First-principles data

Calculations on substitutional zinc on the gallium site (Zn_Ga) in Sr5Ga2Al3Sn in #187 (on 1 of 6 sublattice sites) with HSE06 hybrid DFT yield a density of states within about 0.4 eV of the Fermi level of 0.310 states/eV per atom.